According to DFT-PBEsol, RbIBr2 [R-3m] (+2.4% uniaxial strain along [0001]) has a calculated minimum direct band gap of 2.115 eV.
At the DFT-HSE06 level, CdBe2Se3 [No. 9] (using the Be2ZnSe3 cell parameters) shows a calculated minimum direct band gap of 3.554 eV.